Relaxed structures from a DFT study of Li at the Σ9 (114)[1-10] symmetric tilt grain boundary in bcc Mo

They can include metastable forms and reference structures, such as a clean host or a free molecule. Learned potentials proposed many of the starting structures, and made any amorphous part.

A slab (1 Li and 144 Mo atoms), relaxed in r2SCAN with the first 20 atoms held:
145
Lattice="8.9117 0 0 0 9.4523 0 0 0 38.85" pbc="T T F"
Mo 3.34 0.533 18.124
Mo 7.796 0.533 18.124
Mo 1.112 5.259 18.124
Mo 5.568 5.259 18.124
Mo 3.34 3.082 18.81
Mo 7.796 3.082 18.81
Mo 1.112 7.808 18.81
Mo 5.568 7.808 18.81
Mo 1.112 3.729 20.151
Mo 5.568 3.729 20.151
Mo 3.34 8.455 20.151
Mo 7.796 8.455 20.151
Mo 1.112 1.107 20.379
Mo 5.568 1.107 20.379
Mo 3.34 5.833 20.379
Mo 7.796 5.833 20.379
Mo 3.34 3.213 21.536
Mo 7.796 3.213 21.536
Mo 1.112 7.939 21.536
Mo 5.568 7.939 21.536
Li 7.798 2.914 5.295
Mo 1.117 1.079 6.497
Mo 5.563 1.079 6.497
Mo 3.341 5.724 6.501
Mo 7.796 5.775 6.498
Mo 1.124 3.509 7.113
Mo 5.557 3.509 7.114
Mo 3.34 8.223 7.148
Mo 7.795 8.244 7.148
Mo 3.34 1.495 7.767
Mo 7.796 1.485 7.753
Mo 1.11 6.21 7.761
Mo 5.57 6.21 7.761
Mo 7.796 4.132 8.436
Mo 3.341 4.137 8.475
Mo 1.121 8.846 8.462
Mo 5.561 8.846 8.462
Mo 1.112 2.068 9.293
Mo 5.569 2.068 9.293
Mo 3.34 6.789 9.284
Mo 7.796 6.796 9.283
Mo 1.112 4.676 10.003
Mo 5.568 4.676 10.003
Mo 3.34 9.4 10.008
Mo 7.795 9.4 10.014
Mo 7.796 2.566 10.745
Mo 1.113 7.292 10.747
Mo 5.567 7.292 10.748
Mo 3.34 2.562 10.754
Mo 1.111 0.451 11.472
Mo 5.57 0.451 11.472
Mo 3.341 5.177 11.48
Mo 7.796 5.176 11.471
Mo 3.341 7.812 12.246
Mo 7.797 7.812 12.246
Mo 1.111 3.083 12.25
Mo 5.569 3.084 12.25
Mo 3.34 0.986 12.962
Mo 7.796 0.987 12.963
Mo 1.112 5.71 12.962
Mo 5.568 5.71 12.962
Mo 3.34 3.624 13.726
Mo 7.796 3.623 13.725
Mo 1.112 8.35 13.725
Mo 5.569 8.35 13.725
Mo 1.112 1.512 14.447
Mo 5.569 1.512 14.447
Mo 7.796 6.238 14.448
Mo 3.341 6.239 14.451
Mo 1.113 4.139 15.204
Mo 5.569 4.139 15.205
Mo 3.341 8.863 15.205
Mo 7.797 8.863 15.205
Mo 3.341 2.017 15.926
Mo 7.797 2.017 15.927
Mo 1.113 6.743 15.926
Mo 5.569 6.744 15.927
Mo 3.342 4.675 16.703
Mo 7.797 4.674 16.702
Mo 1.113 9.4 16.704
Mo 5.569 9.401 16.703
Mo 1.113 2.556 17.424
Mo 5.57 2.555 17.424
Mo 3.342 7.281 17.426
Mo 7.797 7.281 17.425
Mo 3.34 0.647 22.167
Mo 7.796 0.647 22.167
Mo 1.112 5.373 22.167
Mo 5.568 5.373 22.167
Mo 1.113 2.683 22.931
Mo 5.569 2.683 22.931
Mo 3.341 7.41 22.931
Mo 7.797 7.41 22.931
Mo 1.112 0.083 23.63
Mo 5.568 0.083 23.63
Mo 3.34 4.809 23.63
Mo 7.796 4.809 23.63
Mo 3.339 2.154 24.423
Mo 7.795 2.154 24.423
Mo 1.111 6.88 24.423
Mo 5.567 6.88 24.423
Mo 1.111 4.277 25.135
Mo 5.567 4.277 25.135
Mo 3.339 9.003 25.135
Mo 7.795 9.003 25.135
Mo 1.111 1.645 25.884
Mo 5.566 1.645 25.884
Mo 3.338 6.371 25.884
Mo 7.794 6.371 25.884
Mo 3.339 3.755 26.596
Mo 7.794 3.755 26.596
Mo 1.111 8.481 26.596
Mo 5.566 8.481 26.596
Mo 3.338 1.112 27.387
Mo 7.794 1.112 27.387
Mo 1.11 5.838 27.387
Mo 5.566 5.838 27.387
Mo 1.11 3.228 28.104
Mo 5.565 3.228 28.104
Mo 3.338 7.954 28.104
Mo 7.793 7.954 28.104
Mo 1.109 0.615 28.847
Mo 5.565 0.615 28.847
Mo 3.337 5.342 28.847
Mo 7.792 5.342 28.847
Mo 3.338 2.734 29.561
Mo 7.794 2.734 29.561
Mo 1.11 7.46 29.561
Mo 5.566 7.46 29.561
Mo 3.338 0.068 30.401
Mo 7.793 0.068 30.401
Mo 1.11 4.794 30.401
Mo 5.566 4.794 30.401
Mo 1.109 2.153 31.093
Mo 5.565 2.153 31.093
Mo 3.337 6.879 31.093
Mo 7.793 6.879 31.093
Mo 3.336 4.17 31.712
Mo 7.792 4.17 31.712
Mo 1.108 8.897 31.712
Mo 5.564 8.897 31.712
Mo 3.337 1.712 32.355
Mo 7.793 1.712 32.355
Mo 1.109 6.438 32.355
Mo 5.565 6.438 32.355

A slab (1 Li and 143 Mo atoms), relaxed in r2SCAN with the first 20 atoms held:
144
Lattice="8.9117 0 0 0 9.4523 0 0 0 38.85" pbc="T T F"
Mo 3.34 0.533 18.124
Mo 7.796 0.533 18.124
Mo 1.112 5.259 18.124
Mo 5.568 5.259 18.124
Mo 3.34 3.082 18.81
Mo 7.796 3.082 18.81
Mo 1.112 7.808 18.81
Mo 5.568 7.808 18.81
Mo 1.112 3.729 20.151
Mo 5.568 3.729 20.151
Mo 3.34 8.455 20.151
Mo 7.796 8.455 20.151
Mo 1.112 1.107 20.379
Mo 5.568 1.107 20.379
Mo 3.34 5.833 20.379
Mo 7.796 5.833 20.379
Mo 3.34 3.213 21.536
Mo 7.796 3.213 21.536
Mo 1.112 7.939 21.536
Mo 5.568 7.939 21.536
Mo 1.112 1.05 6.497
Mo 5.568 1.05 6.497
Mo 3.34 5.776 6.497
Mo 7.796 5.776 6.497
Mo 1.11 3.509 7.136
Mo 5.566 3.508 7.136
Mo 3.338 8.235 7.136
Mo 7.794 8.235 7.136
Mo 3.338 1.496 7.759
Mo 7.794 1.496 7.759
Mo 1.11 6.222 7.759
Mo 5.566 6.222 7.759
Mo 3.339 4.136 8.454
Mo 7.795 4.136 8.454
Mo 1.111 8.862 8.454
Mo 5.567 8.862 8.454
Mo 1.111 2.075 9.287
Mo 5.567 2.075 9.287
Mo 3.339 6.801 9.287
Mo 7.795 6.801 9.287
Mo 1.11 4.683 10.005
Mo 5.566 4.683 10.005
Mo 3.338 9.409 10.005
Mo 7.794 9.409 10.005
Mo 3.339 2.57 10.75
Mo 7.795 2.57 10.75
Mo 1.111 7.296 10.75
Mo 5.567 7.296 10.749
Mo 1.111 0.455 11.473
Mo 5.567 0.455 11.473
Mo 3.339 5.181 11.473
Mo 7.795 5.181 11.473
Mo 1.111 3.089 12.248
Mo 5.567 3.089 12.248
Mo 3.34 7.815 12.248
Mo 7.795 7.815 12.248
Mo 3.339 0.99 12.961
Mo 7.795 0.99 12.961
Mo 1.111 5.716 12.961
Mo 5.567 5.716 12.961
Mo 3.339 3.628 13.724
Mo 7.795 3.628 13.724
Mo 1.112 8.354 13.724
Mo 5.567 8.354 13.724
Mo 1.112 1.517 14.448
Mo 5.568 1.517 14.447
Mo 3.34 6.242 14.447
Mo 7.795 6.243 14.447
Mo 1.112 4.141 15.204
Mo 5.568 4.141 15.204
Mo 3.34 8.867 15.204
Mo 7.796 8.867 15.204
Mo 3.341 2.019 15.926
Mo 7.796 2.019 15.926
Mo 1.113 6.746 15.926
Mo 5.569 6.746 15.926
Mo 3.341 4.676 16.702
Mo 7.797 4.676 16.703
Mo 1.113 9.402 16.703
Mo 5.569 9.402 16.703
Mo 1.113 2.556 17.425
Mo 5.569 2.556 17.425
Mo 3.341 7.282 17.423
Mo 7.797 7.282 17.424
Mo 3.34 0.647 22.171
Mo 7.796 0.648 22.166
Mo 1.114 5.374 22.162
Mo 5.567 5.374 22.162
Mo 1.113 2.685 22.932
Mo 5.568 2.685 22.932
Mo 3.341 7.41 22.925
Mo 7.797 7.409 22.93
Mo 1.113 0.084 23.628
Mo 5.567 0.084 23.627
Mo 3.341 4.808 23.64
Mo 7.796 4.808 23.637
Mo 3.34 2.154 24.425
Mo 7.795 2.153 24.422
Mo 1.111 6.88 24.421
Mo 5.568 6.881 24.421
Mo 1.11 4.278 25.127
Mo 5.569 4.278 25.128
Mo 3.339 9.002 25.14
Mo 7.795 9.005 25.131
Mo 1.111 1.648 25.884
Mo 5.567 1.648 25.884
Mo 3.339 6.372 25.872
Mo 7.795 6.374 25.884
Mo 3.339 3.745 26.62
Mo 7.795 3.752 26.607
Mo 1.115 8.486 26.598
Mo 5.563 8.487 26.597
Mo 3.339 1.118 27.402
Mo 7.794 1.118 27.385
Mo 1.114 5.84 27.383
Mo 5.564 5.841 27.382
Mo 1.123 3.233 28.093
Mo 5.554 3.233 28.093
Mo 3.338 7.961 28.115
Mo 7.794 7.952 28.095
Mo 1.109 0.626 28.848
Mo 5.566 0.626 28.847
Mo 3.338 5.354 28.828
Mo 7.793 5.335 28.853
Mo 7.795 2.725 29.567
Mo 1.109 7.456 29.555
Mo 5.569 7.456 29.555
Mo 3.339 2.717 29.66
Mo 3.338 0.031 30.391
Mo 7.794 0.048 30.378
Mo 1.12 4.807 30.396
Mo 5.558 4.805 30.395
Mo 1.053 2.135 31.045
Mo 5.625 2.136 31.044
Mo 3.339 6.869 31.1
Mo 7.794 6.891 31.088
Mo 3.338 4.278 31.641
Mo 7.794 4.169 31.716
Mo 1.111 8.919 31.688
Mo 5.567 8.918 31.688
Mo 1.095 6.436 32.346
Mo 5.584 6.44 32.345
Mo 7.794 1.722 32.355
Li 3.34 1.446 32.807

A slab (1 Li and 143 Mo atoms), relaxed in r2SCAN with the first 20 atoms held:
144
Lattice="8.9117 0 0 0 9.4523 0 0 0 38.85" pbc="T T F"
Mo 3.34 0.533 18.124
Mo 7.796 0.533 18.124
Mo 1.112 5.259 18.124
Mo 5.568 5.259 18.124
Mo 3.34 3.082 18.81
Mo 7.796 3.082 18.81
Mo 1.112 7.808 18.81
Mo 5.568 7.808 18.81
Mo 1.112 3.729 20.151
Mo 5.568 3.729 20.151
Mo 3.34 8.455 20.151
Mo 7.796 8.455 20.151
Mo 1.112 1.107 20.379
Mo 5.568 1.107 20.379
Mo 3.34 5.833 20.379
Mo 7.796 5.833 20.379
Mo 3.34 3.213 21.536
Mo 7.796 3.213 21.536
Mo 1.112 7.939 21.536
Mo 5.568 7.939 21.536
Mo 1.115 0.56 6.524
Mo 5.568 0.978 6.513
Mo 3.36 5.81 6.52
Mo 7.777 5.811 6.52
Li 1.112 3.521 6.752
Mo 3.332 8.276 7.132
Mo 7.803 8.276 7.133
Mo 5.568 3.448 7.151
Mo 3.28 1.463 7.77
Mo 7.854 1.461 7.77
Mo 1.112 6.243 7.776
Mo 5.567 6.23 7.755
Mo 3.364 4.165 8.472
Mo 7.772 4.165 8.471
Mo 5.567 8.869 8.476
Mo 1.112 8.809 8.559
Mo 1.111 2.084 9.224
Mo 5.568 2.062 9.26
Mo 3.339 6.783 9.314
Mo 7.795 6.783 9.314
Mo 1.111 4.649 9.952
Mo 5.567 4.669 9.979
Mo 3.351 9.412 10.011
Mo 7.783 9.413 10.011
Mo 3.335 2.574 10.745
Mo 7.8 2.574 10.745
Mo 1.113 7.276 10.784
Mo 5.567 7.288 10.754
Mo 1.111 0.464 11.472
Mo 5.568 0.456 11.488
Mo 3.336 5.173 11.479
Mo 7.8 5.175 11.479
Mo 1.111 3.086 12.238
Mo 5.568 3.085 12.23
Mo 3.337 7.815 12.263
Mo 7.798 7.815 12.263
Mo 1.112 5.708 12.945
Mo 5.567 5.71 12.948
Mo 3.34 0.993 12.959
Mo 7.795 0.993 12.96
Mo 3.338 3.627 13.726
Mo 7.798 3.627 13.726
Mo 1.112 8.35 13.736
Mo 5.567 8.354 13.726
Mo 1.112 1.514 14.441
Mo 5.568 1.516 14.451
Mo 3.343 6.24 14.452
Mo 7.793 6.24 14.452
Mo 1.113 4.138 15.204
Mo 5.569 4.134 15.202
Mo 3.341 8.867 15.21
Mo 7.796 8.867 15.209
Mo 3.339 2.017 15.927
Mo 7.797 2.017 15.927
Mo 1.112 6.743 15.919
Mo 5.569 6.742 15.922
Mo 3.341 4.676 16.705
Mo 7.796 4.675 16.705
Mo 1.113 9.402 16.707
Mo 5.569 9.4 16.702
Mo 1.113 2.556 17.421
Mo 5.569 2.556 17.426
Mo 3.341 7.281 17.427
Mo 7.797 7.281 17.426
Mo 3.34 0.647 22.167
Mo 7.796 0.647 22.167
Mo 1.112 5.373 22.167
Mo 5.568 5.374 22.167
Mo 1.113 2.685 22.931
Mo 5.569 2.684 22.931
Mo 3.341 7.41 22.932
Mo 7.797 7.41 22.932
Mo 1.113 0.084 23.63
Mo 5.569 0.084 23.63
Mo 3.341 4.81 23.63
Mo 7.796 4.81 23.63
Mo 3.339 2.155 24.423
Mo 7.795 2.155 24.424
Mo 1.111 6.882 24.424
Mo 5.567 6.881 24.423
Mo 1.112 4.279 25.135
Mo 5.567 4.279 25.135
Mo 3.34 9.005 25.135
Mo 7.795 9.005 25.135
Mo 1.111 1.647 25.885
Mo 5.567 1.647 25.885
Mo 3.339 6.373 25.885
Mo 7.795 6.373 25.885
Mo 3.34 3.757 26.596
Mo 7.795 3.757 26.596
Mo 1.112 8.483 26.596
Mo 5.567 8.483 26.596
Mo 3.339 1.115 27.388
Mo 7.795 1.115 27.388
Mo 1.111 5.841 27.388
Mo 5.567 5.841 27.388
Mo 1.111 3.231 28.105
Mo 5.567 3.231 28.105
Mo 3.339 7.957 28.105
Mo 7.795 7.957 28.105
Mo 1.11 0.618 28.847
Mo 5.566 0.618 28.847
Mo 3.338 5.344 28.848
Mo 7.794 5.344 28.848
Mo 3.339 2.737 29.562
Mo 7.795 2.737 29.562
Mo 1.111 7.463 29.562
Mo 5.567 7.463 29.562
Mo 3.339 0.071 30.402
Mo 7.795 0.071 30.402
Mo 1.111 4.797 30.402
Mo 5.567 4.797 30.402
Mo 1.111 2.156 31.094
Mo 5.567 2.157 31.094
Mo 3.339 6.883 31.094
Mo 7.795 6.883 31.094
Mo 3.338 4.174 31.713
Mo 7.794 4.174 31.713
Mo 1.11 8.9 31.713
Mo 5.566 8.9 31.713
Mo 3.339 1.716 32.356
Mo 7.795 1.716 32.356
Mo 1.111 6.441 32.356
Mo 5.567 6.441 32.356
